| compound | space group | functional | remark | average electron effective mass [m₀] |
|---|---|---|---|---|
| Si$_5$Ge$_7$P$_{16}$ | P1, triclinic | DFT (PBE) | doubtful: the gap is so narrow that the bands may be inverted | 0.50 |
| Ti3SiO8 | C2/m | DFT (PBEsol) | doubtful | 0.92 |